single tantalum atom on the (0001) face of osmium | r²SCAN+rVV10 | distance to the nearest Os atom (at its lowest site) 2.45 Å | height above the clean surface's outermost atom (at its lowest site) 1.87 Å | Bader charge (at its lowest site) 0.97 e | magnitude of its Hirshfeld spin moment (at its lowest site) 0.00 μB | energy in the hcp hollow less that in the fcc hollow -0.436 eV